First-principles data

| crystal | space group | functional | excess of the least direct gap over the band gap by DD-r2SCANH [eV] |
|---|---|---|---|
| K₂Y₄Cu₄Se₉ (potassium yttrium copper selenide) | C2/m | DD-r2SCANH with spin-orbit coupling | 0.22 |